Calculated properties

LiC5H3O2N4·2H2O (P1); GW (G0W0 from r²SCAN); computed band gap: 5.78 eV